{"compound": "Ga₂Sn₃Sr₃", "space_group": "P2₁/m, #11", "system": "In_{Sn} center (9-fold site), sublattice concentration 1/12", "method": "HSE06", "calculated occupied-unoccupied gap [eV]": 0.000}
{"compound": "AsB₄P₂Sb", "space_group": "P4̄m2, #115", "system": "Pᵢ⁰ center, cell size N_atoms = 32", "method": "WC", "calculated occupied-unoccupied gap [eV]": 0.000}
{"compound": "Br₆InNaSr₂", "space_group": "R3, #146", "system": "V_{Sr}⁰ center (site 2 of 2), cell size N_atoms = 30", "method": "DSH", "calculated occupied-unoccupied gap [eV]": 2.398}
{"compound": "Al₃As₆GaIn₂", "space_group": "P3m1, #156", "system": "Sn_{In} center (site 2 of 2), sublattice concentration 1/8", "method": "HSE06", "calculated occupied-unoccupied gap [eV]": 0.000}
{"compound": "AlAs₅Ga₆Sb₂", "space_group": "I4̄m2, #119", "system": "V_{As}⁰ center (site 3 of 3), cell size N_atoms = 28", "method": "HSE06", "remark": "doubtful: a missing or small moment may come from starting with too little spin, or none", "calculated occupied-unoccupied gap [eV]": 0.000, "total spin magnetic moment of the cell [μB]": 0.000, "maximum local spin moment [μB]": 0.000}
{"compound": "lead diselenide", "space_group": "I4/mcm, #140", "system": "In_{Pb} center, sublattice concentration 1/8", "method": "r2SCAN", "calculated occupied-unoccupied gap [eV]": 0.000}
{"compound": "Ag₂In₂S₃Se", "space_group": "C2, #5", "method": "rVV10", "calculated occupied-unoccupied gap [eV]": 0.155}
{"compound": "AgCuSnTe₄Zn", "space_group": "I4̄, #82", "method": "HISS", "calculated occupied-unoccupied gap [eV]": 0.866}